NbSiAs [No. 129]
functional: r2SCAN
ρph(300 K) along the best-conducting direction (r2SCAN): 37.24 μΩ cm
resistivity ratio of the least conductive to the most conductive direction at the r2SCAN level: 1.38
phonon-limited resistivity at 77 K from the Ziman formula (r2SCAN): 5.26 μΩ cm
r2SCAN relative temperature coefficient of the electron-phonon resistivity, d(ln ρ)/dT, at 300 K: 0.381 % per K
Drude relaxation time at 300 K (r2SCAN): 26.1 fs
r2SCAN plasma frequency: 2.14 eV

ScAlB₄ [No. 191]
functional: r2SCAN
ρph(300 K) along the best-conducting direction (r2SCAN): 5.25 μΩ cm
resistivity ratio of the least conductive to the most conductive direction at the r2SCAN level: 1.91
phonon-limited resistivity at 77 K from the Ziman formula (r2SCAN): 0.23 μΩ cm
phonon-limited temperature coefficient of resistivity α (300 K): 0.55 % per K
Drude relaxation time at 300 K (r2SCAN): 18.2 fs
r2SCAN plasma frequency: 5.91 eV

Ta2CAs [P63/mmc]
functional: r2SCAN
ρph(300 K) along the best-conducting direction (r2SCAN): 14.37 μΩ cm
resistivity ratio of the least conductive to the most conductive direction at the r2SCAN level: 1.28
phonon-limited resistivity at 77 K from the Ziman formula (r2SCAN): 2.40 μΩ cm
r2SCAN relative temperature coefficient of the electron-phonon resistivity, d(ln ρ)/dT, at 300 K: 0.392 % per K
Drude relaxation time at 300 K (r2SCAN): 9.8 fs
r2SCAN plasma frequency: 5.45 eV

KAu2 [Fd-3m]
functional: r2SCAN
ρph(300 K) along the best-conducting direction (r2SCAN): 23.38 μΩ cm
resistivity ratio of the least conductive to the most conductive direction at the r2SCAN level: 1
phonon-limited resistivity at 77 K from the Ziman formula (r2SCAN): 5.47 μΩ cm
r2SCAN relative temperature coefficient of the electron-phonon resistivity, d(ln ρ)/dT, at 300 K: 0.34 % per K
Drude relaxation time at 300 K (r2SCAN): 8.1 fs
r2SCAN plasma frequency: 5.08 eV

NbPS [No. 71]
functional: r2SCAN
ρph(300 K) along the best-conducting direction (r2SCAN): 79.07 μΩ cm

UIr3 [Pm-3m]
functional: r2SCAN
ρph(300 K) along the best-conducting direction (r2SCAN): 30.06 μΩ cm
resistivity ratio of the least conductive to the most conductive direction at the r2SCAN level: 1
phonon-limited resistivity at 77 K from the Ziman formula (r2SCAN): 5.37 μΩ cm
r2SCAN relative temperature coefficient of the electron-phonon resistivity, d(ln ρ)/dT, at 300 K: 0.35 % per K
Drude relaxation time at 300 K (r2SCAN): 9.7 fs
r2SCAN plasma frequency: 4.10 eV

LiLaAu₂P₂ [No. 164]
functional: r2SCAN
ρph(300 K) along the best-conducting direction (r2SCAN): 52.62 μΩ cm
resistivity ratio of the least conductive to the most conductive direction at the r2SCAN level: 1.35
phonon-limited resistivity at 77 K from the Ziman formula (r2SCAN): 10.64 μΩ cm
r2SCAN relative temperature coefficient of the electron-phonon resistivity, d(ln ρ)/dT, at 300 K: 0.356 % per K
Drude relaxation time at 300 K (r2SCAN): 28.1 fs
r2SCAN plasma frequency: 1.74 eV

MoCoP₂ [No. 194]
functional: r2SCAN
ρph(300 K) along the best-conducting direction (r2SCAN): 22.42 μΩ cm

TaBeB [P63/mmc]
functional: r2SCAN
ρph(300 K) along the best-conducting direction (r2SCAN): 9.15 μΩ cm
resistivity ratio of the least conductive to the most conductive direction at the r2SCAN level: 1.09
phonon-limited resistivity at 77 K from the Ziman formula (r2SCAN): 0.99 μΩ cm
phonon-limited temperature coefficient of resistivity α (300 K): 0.46 % per K
Drude relaxation time at 300 K (r2SCAN): 59.4 fs
r2SCAN plasma frequency: 2.92 eV

LiPdCu4 [P4/mmm]
functional: r2SCAN
ρph(300 K) along the best-conducting direction (r2SCAN): 3.92 μΩ cm

LiCaCu₂Sb₂ [No. 164]
functional: r2SCAN
ρph(300 K) along the best-conducting direction (r2SCAN): 23.81 μΩ cm

Zr₂SnC MAX phase
functional: r2SCAN
ρph(300 K) along the best-conducting direction (r2SCAN): 14.12 μΩ cm
resistivity ratio of the least conductive to the most conductive direction at the r2SCAN level: 2.09
phonon-limited resistivity at 77 K from the Ziman formula (r2SCAN): 2.56 μΩ cm
phonon-limited temperature coefficient of resistivity α (300 K): 0.38 % per K
Drude relaxation time at 300 K (r2SCAN): 11.7 fs
r2SCAN plasma frequency: 4.94 eV

ScHfP₂ [No. 166]
functional: r2SCAN
ρph(300 K) along the best-conducting direction (r2SCAN): 16.73 μΩ cm
resistivity ratio of the least conductive to the most conductive direction at the r2SCAN level: 1.07
phonon-limited resistivity at 77 K from the Ziman formula (r2SCAN): 2.30 μΩ cm
r2SCAN relative temperature coefficient of the electron-phonon resistivity, d(ln ρ)/dT, at 300 K: 0.38 % per K
Drude relaxation time at 300 K (r2SCAN): 9.3 fs
r2SCAN plasma frequency: 5.56 eV

LuRu₂P₂ [No. 139]
functional: r2SCAN
ρph(300 K) along the best-conducting direction (r2SCAN): 12.12 μΩ cm
resistivity ratio of the least conductive to the most conductive direction at the r2SCAN level: 2.23
phonon-limited resistivity at 77 K from the Ziman formula (r2SCAN): 2.60 μΩ cm
r2SCAN relative temperature coefficient of the electron-phonon resistivity, d(ln ρ)/dT, at 300 K: 0.39 % per K
electron momentum relaxation time at 300 K (Drude model): 13.2 fs
r2SCAN plasma frequency: 4.40 eV

HfGeS [P4/nmm]
functional: r2SCAN
ρph(300 K) along the best-conducting direction (r2SCAN): 14.84 μΩ cm
resistivity ratio of the least conductive to the most conductive direction at the r2SCAN level: 10.75
phonon-limited resistivity at 77 K from the Ziman formula (r2SCAN): 2.83 μΩ cm
r2SCAN relative temperature coefficient of the electron-phonon resistivity, d(ln ρ)/dT, at 300 K: 0.37 % per K
Drude relaxation time at 300 K (r2SCAN): 24.0 fs
r2SCAN plasma frequency: 3.10 eV

ScTi₂N₃ [No. 164]
functional: r2SCAN
ρph(300 K) along the best-conducting direction (r2SCAN): 24.13 μΩ cm
resistivity ratio of the least conductive to the most conductive direction at the r2SCAN level: 1.55
phonon-limited resistivity at 77 K from the Ziman formula (r2SCAN): 2.06 μΩ cm
phonon-limited temperature coefficient of resistivity α (300 K): 0.45 % per K
Drude relaxation time at 300 K (r2SCAN): 6.8 fs
r2SCAN plasma frequency: 5.12 eV

fluorite-type ScH2 [Fm-3m]
functional: r2SCAN
ρph(300 K) along the best-conducting direction (r2SCAN): 14.78 μΩ cm
resistivity ratio of the least conductive to the most conductive direction at the r2SCAN level: 1
electron-phonon resistivity at 77 K in the Ziman approximation: 1.08 μΩ cm
r2SCAN relative temperature coefficient of the electron-phonon resistivity, d(ln ρ)/dT, at 300 K: 0.44 % per K
Drude relaxation time at 300 K (r2SCAN): 14.1 fs
r2SCAN plasma frequency: 4.84 eV

C15 LaPt2 [Fd-3m]
functional: r2SCAN
ρph(300 K) along the best-conducting direction (r2SCAN): 27.93 μΩ cm
resistivity ratio of the least conductive to the most conductive direction at the r2SCAN level: 1
phonon-limited resistivity at 77 K from the Ziman formula (r2SCAN): 5.96 μΩ cm
r2SCAN relative temperature coefficient of the electron-phonon resistivity, d(ln ρ)/dT, at 300 K: 0.34 % per K
Drude relaxation time at 300 K (r2SCAN): 18.1 fs
r2SCAN plasma frequency: 3.11 eV

KCo2As2 [I4/mmm]
functional: r2SCAN
ρph(300 K) along the best-conducting direction (r2SCAN): 16.50 μΩ cm
resistivity ratio of the least conductive to the most conductive direction at the r2SCAN level: 7.12
phonon-limited resistivity at 77 K from the Ziman formula (r2SCAN): 3.51 μΩ cm
r2SCAN relative temperature coefficient of the electron-phonon resistivity, d(ln ρ)/dT, at 300 K: 0.37 % per K
Drude relaxation time at 300 K (r2SCAN): 21.2 fs
r2SCAN plasma frequency: 3.16 eV

Li₄H [No. 166]
functional: r2SCAN
ρph(300 K) along the best-conducting direction (r2SCAN): 10.40 μΩ cm

Li2RhH2 [I4/mmm]
functional: r2SCAN
ρph(300 K) along the best-conducting direction (r2SCAN): 7.26 μΩ cm

TiBeSi [No. 187]
functional: r2SCAN
ρph(300 K) along the best-conducting direction (r2SCAN): 11.50 μΩ cm
resistivity ratio of the least conductive to the most conductive direction at the r2SCAN level: 1.28
phonon-limited resistivity at 77 K from the Ziman formula (r2SCAN): 0.95 μΩ cm
r2SCAN relative temperature coefficient of the electron-phonon resistivity, d(ln ρ)/dT, at 300 K: 0.437 % per K
Drude relaxation time at 300 K (r2SCAN): 36.1 fs
r2SCAN plasma frequency: 3.17 eV

LiGa₂Al [No. 123]
functional: r2SCAN
ρph(300 K) along the best-conducting direction (r2SCAN): 5.89 μΩ cm
resistivity ratio of the least conductive to the most conductive direction at the r2SCAN level: 1.06
phonon-limited resistivity at 77 K from the Ziman formula (r2SCAN): 0.93 μΩ cm
r2SCAN relative temperature coefficient of the electron-phonon resistivity, d(ln ρ)/dT, at 300 K: 0.37 % per K
Drude relaxation time at 300 K (r2SCAN): 8.6 fs
r2SCAN plasma frequency: 9.74 eV

delafossite PdRhO₂
functional: r2SCAN
ρph(300 K) along the best-conducting direction (r2SCAN): 9.02 μΩ cm
resistivity ratio of the least conductive to the most conductive direction at the r2SCAN level: 259.58
phonon-limited resistivity at 77 K from the Ziman formula (r2SCAN): 2.56 μΩ cm
r2SCAN relative temperature coefficient of the electron-phonon resistivity, d(ln ρ)/dT, at 300 K: 0.36 % per K
Drude relaxation time at 300 K (r2SCAN): 31.6 fs
r2SCAN plasma frequency: 3.38 eV

Rh2P [Fm-3m]
functional: r2SCAN
ρph(300 K) along the best-conducting direction (r2SCAN): 3.93 μΩ cm

cubic perovskite CaNiH₃
functional: r2SCAN
ρph(300 K) along the best-conducting direction (r2SCAN): 2.64 μΩ cm
resistivity ratio of the least conductive to the most conductive direction at the r2SCAN level: 1
phonon-limited resistivity at 77 K from the Ziman formula (r2SCAN): 0.13 μΩ cm
phonon-limited temperature coefficient of resistivity α (300 K): 0.80 % per K
Drude relaxation time at 300 K (r2SCAN): 67.9 fs
r2SCAN plasma frequency: 5.23 eV

Sc2AsCl2 [P-3m1]
functional: r2SCAN
ρph(300 K) along the best-conducting direction (r2SCAN): 21.66 μΩ cm

MgTaOs2 [Fm-3m]
functional: r2SCAN
ρph(300 K) along the best-conducting direction (r2SCAN): 15.58 μΩ cm
resistivity ratio of the least conductive to the most conductive direction at the r2SCAN level: 1
phonon-limited resistivity at 77 K from the Ziman formula (r2SCAN): 2.55 μΩ cm
r2SCAN relative temperature coefficient of the electron-phonon resistivity, d(ln ρ)/dT, at 300 K: 0.359 % per K
Drude relaxation time at 300 K (r2SCAN): 11.7 fs
r2SCAN plasma frequency: 5.18 eV

CaNiGeN [No. 129]
functional: r2SCAN
ρph(300 K) along the best-conducting direction (r2SCAN): 23.72 μΩ cm

PaGeAs [No. 129]
functional: r2SCAN
ρph(300 K) along the best-conducting direction (r2SCAN): 36.60 μΩ cm
resistivity ratio of the least conductive to the most conductive direction at the r2SCAN level: 1.34
phonon-limited resistivity at 77 K from the Ziman formula (r2SCAN): 8.73 μΩ cm
r2SCAN relative temperature coefficient of the electron-phonon resistivity, d(ln ρ)/dT, at 300 K: 0.34 % per K
Drude relaxation time at 300 K (r2SCAN): 8.9 fs
r2SCAN plasma frequency: 3.71 eV

Ca₂Pd₂Cd [No. 71]
functional: r2SCAN
ρph(300 K) along the best-conducting direction (r2SCAN): 5.88 μΩ cm
resistivity ratio of the least conductive to the most conductive direction at the r2SCAN level: 1.79
phonon-limited resistivity at 77 K from the Ziman formula (r2SCAN): 1.58 μΩ cm
r2SCAN relative temperature coefficient of the electron-phonon resistivity, d(ln ρ)/dT, at 300 K: 0.349 % per K
Drude relaxation time at 300 K (r2SCAN): 22.1 fs
r2SCAN plasma frequency: 5.21 eV

LaThP₂ [No. 166]
functional: r2SCAN
ρph(300 K) along the best-conducting direction (r2SCAN): 15.83 μΩ cm
resistivity ratio of the least conductive to the most conductive direction at the r2SCAN level: 1.09
phonon-limited resistivity at 77 K from the Ziman formula (r2SCAN): 2.37 μΩ cm
r2SCAN relative temperature coefficient of the electron-phonon resistivity, d(ln ρ)/dT, at 300 K: 0.37 % per K
Drude relaxation time at 300 K (r2SCAN): 15.3 fs
r2SCAN plasma frequency: 4.37 eV